We ran r2SCAN+rVV10 on a slab model of the antipolar orthorhombic Pbca Hf0.5Zr0.5O2 (210) surface (free-standing, 8 cation layers) (indexed on a 10.0 × 5.2 × 5.1 Å cell, Hf and Zr in alternate planes, with 3 H2O taken up on each face per 73 Å² cell) (remark: not checked against measurements; sensitive to the arrangement of H) and found that its percent change in the distance between cation planes 7 and 8 with respect to the bulk (counting from the side with the higher vacuum level) is -2.9 %.